Computed values

Compound & System & Theory & Remark & Potential energy change at 420.7 fs [eV] & Potential energy change at 462.7 fs [eV] \\
\hline
p(2×2)-reconstructed clean Si(100) with buckled dimers & one impact of a neutral 25 eV Ar atom, 0° off-normal, 0 K slab, initial line of flight 1.79 Å from Si in the top layer and 0.84 Å from Si at z = 1.4 Å, depth z positive into the slab from the outermost host atom & r2SCAN molecular dynamics & one trajectory, not a mean & 8.19 & 8.88 \\